Calculated properties

Task: estimate the RPBE//rev-vdW-DF2 result for the ligand dissociation step on Rh(211) (SiH2OC(CF3)(CHC(CF3)(O))* → hfac* + SiH2*) (hfac: hexafluoroacetylacetonate) (remark: further bonds break past the saddle).
Answer: E_a from the adsorbed reactant 0.07 eV

Task: estimate the B2GP-PLYP-D3(BJ)//ωB97X-D3(BJ) result for the gas-phase dissociation nBuSH → CH3CH2CH2CH2S + H (parent molecule: 1-butanethiol) (remark: not checked against measurements).
Answer: energy required to break the bond at T = 0 K 3.56 eV